Simulation summary

Compound, Space group, System, Functional, Remark, Result
Mn2Si3Ge, Amm2, -, HSE12s, -, density of states within about 0.4 eV of the Fermi energy 0.340 states/eV per atom; spin polarization around the Fermi energy 6.95 %; maximum local spin moment 3.089 μ_B
La3N2S, P-3m1, "neutral nitrogen vacancy defect (v_N), 24-atom cell", GGA-PBEsol, -, density of states within about 0.4 eV of the Fermi energy 0.428 states/eV per atom
TiNi2Te3, P21/m, "neutral Ti-on-Te antisite (next to 2 Ni and 2 Ti), 24-atom cell", rVV10, -, density of states within about 0.4 eV of the Fermi energy 0.875 states/eV per atom
Sc3In5, Cmmm, "neutral antisite scandium on the indium sublattice (Sc_In) (site 3 of 3), 32-atom cell", r2SCAN+SOC, -, density of states within about 0.4 eV of the Fermi energy 0.630 states/eV per atom
D024 TiPd3, -, "bismuth substitutional on titanium (Bi_Ti) (site 2 of 2), 1 in 12", r2SCAN+SOC, -, density of states within about 0.4 eV of the Fermi energy 0.387 states/eV per atom
CaTi2O4, Cmcm, -, vdW-DF-cx, -, density of states within about 0.4 eV of the Fermi energy 0.419 states/eV per atom
Pt3Pd5, R-3m, -, HSE, -, density of states within about 0.4 eV of the Fermi energy 1.212 states/eV per atom
HfPt6Ag, P4/mmm, -, LDA, -, density of states within about 0.4 eV of the Fermi energy 0.787 states/eV per atom
Sn4Ge6SiC, Cm, -, GGA-PBEsol, -, density of states within about 0.4 eV of the Fermi energy 0.148 states/eV per atom; Voigt–Reuss–Hill shear modulus 36.22 GPa; VRH-averaged elastic modulus E 91.43 GPa; highest Γ-point phonon frequency of the simulation cell 562.2 cm⁻¹; enthalpy of mixing ΔH_mix from the Imm2 end members Sn2Ge3C and Sn2Ge3Si 7.837 meV atom⁻¹; polycrystalline Poisson's ratio ν (Hill average) 0.262
B2 TiRu, -, "erbium substitutional on titanium (Er_Ti), 1 in 16", GGA-PBEsol, -, density of states within about 0.4 eV of the Fermi energy 0.420 states/eV per atom; spin polarization around the Fermi energy -29.60 %; total spin moment per cell 2.757 μ_B; maximum local spin moment 2.725 μ_B
Mo4P3As5, Cm, "neutral oxygen at an interstitial site (O_i), 36-atom cell", r²SCAN, -, density of states within about 0.4 eV of the Fermi energy 0.316 states/eV per atom
FeBi2, I4/mcm, "tin substitutional on bismuth (Sn_Bi), 1 in 16", r²SCAN, -, density of states within about 0.4 eV of the Fermi energy 0.636 states/eV per atom; spin polarization around the Fermi energy -46.09 %; maximum local spin moment 2.830 μ_B
MgTiCu4In2, P4/mmm, "Sc substituting for Ti, 1 in 4", AM05, -, density of states within about 0.4 eV of the Fermi energy 0.344 states/eV per atom
Ca5Pd2Ge, Fmmm, -, r²SCAN, -, density of states within about 0.4 eV of the Fermi energy 0.499 states/eV per atom
TaVPt6, Pmm2, -, OFR2, -, density of states within about 0.4 eV of the Fermi energy 0.714 states/eV per atom
Zr2Si, I4/mcm, "zinc substitutional on zirconium (Zn_Zr), 1 in 16", OFR2, -, density of states within about 0.4 eV of the Fermi energy 0.649 states/eV per atom
hexagonal WN, P-6m2, "fluorine substitutional on nitrogen (F_N), 12.5% F", HSE, -, density of states within about 0.4 eV of the Fermi energy 0.319 states/eV per atom
ScFe5Ga7, Imm2, "neutral hydrogen at an interstitial site (H_i), 26-atom cell", HSE, -, density of states within about 0.4 eV of the Fermi energy 0.271 states/eV per atom; spin polarization around the Fermi energy -22.03 %; total spin moment per cell 25.14 μ_B; maximum local spin moment 2.963 μ_B
Sc2Ti2SiGe, Imma, -, revTPSS, -, density of states within about 0.4 eV of the Fermi energy 0.887 states/eV per atom
orthorhombic PdGe, -, -, HSE, -, density of states within about 0.4 eV of the Fermi energy 0.226 states/eV per atom
HfZrCS, R3m, "neutral antisite zirconium on the hafnium sublattice (Zr_Hf), 28-atom cell", HISS+SOC, doubtful, density of states within about 0.4 eV of the Fermi energy 0.125 states/eV per atom
Ti4ZnAl11, P4mm, "Ga substituting for Al (site 6 of 7), 2.27% Ga", r2SCAN+SOC, -, density of states within about 0.4 eV of the Fermi energy 0.332 states/eV per atom
In4GaAlSb6, Pmm2, "cadmium substitutional on indium (Cd_In) (site 2 of 4), 1 in 8", HSE03, -, density of states within about 0.4 eV of the Fermi energy 0.382 states/eV per atom
Ba3Pt4Sn4, I-43m, -, r²SCAN, -, density of states within about 0.4 eV of the Fermi energy 0.589 states/eV per atom; Voigt–Reuss–Hill shear modulus 13.87 GPa; VRH-averaged elastic modulus E 39.17 GPa; c11 115.5 GPa; c12 53.74 GPa; c44 7.58 GPa